DFT results

We ran DD-PBE0 on HSE06 geometries on Sc substituting for Ga adjacent to a F interstitial (Sc_Ga–Fᵢ) in wurtzite GaN in P6₃mc (charge 0, spin 1/2, about Cs symmetry, nucleus: Ga with 4 N at 1.89 to 1.96 Å, 1.89 Å from the atom with the most spin) (remark: this charge is never the stable one; the isotropic part lacks core polarization) and found that its gallium-69 contact hyperfine constant is -98.3 MHz and its ⁶⁹Ga anisotropic hyperfine parameter b (A∥ = a + 2b) is 2.91 MHz.